DFT results

Compound & Symmetry & Case & Theory & Result \\
\hline
MoNi5 & P-62m & (10-10) surface, 11.3 Å film & PBEsol & surface energy per unit area 2.8 J m⁻² \\
Mg2ZnZr2 & I4/mmm & (101) surface, 9.3 Å film & r2SCAN & vacuum work function 3.4 eV \\